Calculated properties

Within DD-RSH-CAM, interstitial Co in zinc-blende GaAs (F-43m) is found to have a nearest-neighbour Co–As distance, charge state +2 of 2.51 Å and a nearest-neighbour Co–Ga distance, charge state +1 of 2.56 Å.
Boron-site cobalt in cubic BAs (F-43m, No. 216) was studied in r²SCAN (remark: this charge state isn't settled), where its nearest-neighbour Co–As distance, charge state -1 equals 2.20 Å and its distance of the Co atom from the lattice site, charge -1 equals 0.02 Å.